Simulation summary

crystal & symmetry & theory & result \\
\hline
K2Hg2Cd4Te7 & P42nm & hybrid DFT (HSE06) & average volume per atom 36.5 Å3/atom \\
KGeSb & Pnma & r²SCAN+rVV10 & shear modulus of elasticity 5 GPa; Young's modulus E 13 GPa \\
rhombohedral Al₄Si₄C₇ & R-3m & DFT (r2SCAN) & incompressibility 196 GPa \\
orthorhombic KNiO₂ & Pmmn & r²SCAN+U & average volume per atom 14.0 Å3/atom \\